Computed values

Q: What does optB88-vdW//rev-vdW-DF2 give for CH3CC(a) → CH3C(a) + C(a) on the iridium (111) surface (remark: not checked against measurements)?
A: The ΔrE for separately adsorbed species is -0.71 eV.

Task: estimate the RPBE//rev-vdW-DF2 result for the elementary step *SiHCl2 → *SiHCl + *Cl on tetragonal-phase MoSi2(110) with mixed Mo/Si termination (remark: not checked against measurements).
Answer: ΔrE for separately adsorbed species -0.54 eV